Calculated properties

Measurements on ZrFe2 (Fd-3m) find an ordered moment of 1.56 μB (MgCu2 type, for Fe).
Task: estimate the DFT-PBEsol result for MgCu2-type ZrFe₂.
Answer: electronic density of states near the Fermi level (within about 0.2 eV) 0.854 states/eV per atom, DOS spin polarization near E_F -14.40 % and maximum local spin moment 1.739 μB